Computed values

rhombohedral CsCrN$_6$H$_{18}$Cl$_4$O$_8$ in R$\bar{3}$, #148 by r²SCAN+U+rVV10 => bulk over shear modulus 2.77, longitudinal sound speed 3.82 km/s, transverse sound speed 1.89 km/s, mean sound speed 2.12 km/s, Debye temperature 285 K, minimum lattice thermal conductivity 0.87 W/(m K)